{"formula": "a Si vacancy near the interface of SiO2 on Si0.75Ge0.25(110) strained to Si", "case": "4.5 Å into the Si0.75Ge0.25 from interface 2, at a site bonded to 1 Ge + 3 Si", "xc": "DFT-HSE06", "remark": "one site in one model; one charge is only metastable; a broken-symmetry spin state; this method missed its lab check", "vertical transition level relative to the valence band maximum of Si0.75Ge0.25, q = +1 → 0 [eV]": 0.02, "Franck-Condon relaxation energy in charge state 0 after the vertical transition from +1 [eV]": 0.22, "vertical transition level relative to the valence band maximum of Si0.75Ge0.25, q = 0 → +1 [eV]": -0.38, "Franck-Condon relaxation energy in charge state +1 after the vertical transition from 0 [eV]": 0.18, "configuration-coordinate difference ΔQ between the +1 and 0 charge states [amu^½ Å]": 2.4}